Simulation summary

r2SCAN meta-GGA run on Au3Zn2Cu6 in C2/m finished: mean nearest-neighbour (NN) distance of copper for a coordination number of 12 = 2.674 Å, mean nearest-neighbour (NN) distance of zinc for a coordination number of 12 = 2.677 Å
DFT (PBEsol) run on Co4Ni4Cu5Ru in Pm finished: mean nearest-neighbour (NN) distance of copper for a coordination number of 12 = 2.512 Å, mean nearest-neighbour (NN) distance of ruthenium for a coordination number of 12 = 2.536 Å